DFT results

- Ga4N2AsSb [P3m1]: r²SCAN formation energy from the elements -0.12 eV/atom
- RhPdZn2 [P4/mmm]: r²SCAN formation energy from the elements -0.56 eV/atom
- BaSrMo2O8 [Pm]: GGA-PBEsol formation energy from the elements -2.53 eV/atom
- ZrCuGaAl [Pmmm]: GGA-PBEsol formation energy from the elements -0.47 eV/atom
- CaLa2Se3 [P-3m1]: r²SCAN formation energy from the elements -2.26 eV/atom
- VNb5N6 [P-62m]: r2SCAN+D3(BJ) formation energy from the elements -1.35 eV/atom
- CsKLi2Se2 [P4mm]: r²SCAN formation energy from the elements -1.39 eV/atom
- Mg2Si2PAs3 [C2]: GGA-PBEsol formation energy from the elements -0.32 eV/atom
- SrGeSSe [P4/mmm]: GGA-PBEsol formation energy from the elements -1.05 eV/atom
- KLiTe [Pnma]: r2SCAN+rVV10 formation energy from the elements -1.24 eV/atom
- ScNi2Al [P4/mmm]: PET-OMat-S (machine-learned potential) formation energy from the elements -0.55 eV/atom
- CaY2Cu [P4/mmm]: r²SCAN formation energy from the elements -0.06 eV/atom
- TiAu4Zn3 [P4/mmm]: GGA-PBEsol formation energy from the elements -0.28 eV/atom
- KCaBr3 [Cmcm]: r²SCAN formation energy from the elements -2.32 eV/atom
- Al4PNSb2 [P-4m2]: HSE formation energy from the elements -0.29 eV/atom
- K2SrOsO6 [Fm-3m]: WC (remark: doubtful: it includes the strain energy of another functional's geometry) formation energy from the elements -1.82 eV/atom
- SnPbGe2CSi3 [Pm]: MACE-MPA-0 (machine-learned potential) (remark: doubtful: it relaxed to a cell whose proportions differ from the given one's by over 8%) formation energy from the elements 0.34 eV/atom
- PtNi2Cu3 [P-6m2]: AM05 (remark: doubtful: it includes the strain energy of another functional's geometry) formation energy from the elements 0.03 eV/atom
- ScRu2Ga [Fm-3m]: BEEF-vdW formation energy from the elements -0.45 eV/atom
- BaAg2SeTe [P3m1]: LDA (remark: doubtful: it includes the strain energy of another functional's geometry) formation energy from the elements -0.74 eV/atom
- MgCd3S2Te2 [Pm]: GGA-PBEsol formation energy from the elements -0.61 eV/atom
- MgLaPt2Al2 [P-3m1]: r2SCAN+SOC formation energy from the elements -1.02 eV/atom
- Y2PtCd [Fm-3m]: r²SCAN formation energy from the elements -0.82 eV/atom
- ScCu4In [F-43m]: PET-OMAD-S (machine-learned potential) formation energy from the elements -0.29 eV/atom
- TaNi6Zn [P-6m2]: SCAN+rVV10 formation energy from the elements -0.19 eV/atom
- Pb2CdS2Se [P-3m1]: HSE formation energy from the elements -0.58 eV/atom
- Hf2Si [P6_3/mmc]: vdW-DF3-opt2 formation energy from the elements -0.48 eV/atom; vs measured: Hf2Si (I4/mcm): formation enthalpy -190 kJ/mol (298 K)
- Hf3NbSn2 [Amm2]: MACE-MPA-0 (machine-learned potential) formation energy from the elements -0.26 eV/atom
- WCu4 [I4/mmm]: MACE-MPA-0 (machine-learned potential) formation energy from the elements 0.15 eV/atom
- In3BP2As2 [Amm2]: GGA-PBEsol formation energy from the elements 0.06 eV/atom
- dolomite CaMgC2O6 [R-3]: HSE formation energy from the elements -2.25 eV/atom; vs measured: formation enthalpy -2326.3 kJ/mol (298.15 K)
- Mn2RuSi [F-43m]: LDA (remark: doubtful: it includes the strain energy of another functional's geometry) formation energy from the elements -0.13 eV/atom